DFT results

crystal  space group  system  theory  elastic strain energy [meV atom⁻¹]  mean in-plane normal stress in the tension-positive convention [GPa]
MgCdSSe  R3m  -2.25% biaxial strain in the (0001) plane, other dimensions held  r²SCAN  11.29  -3.095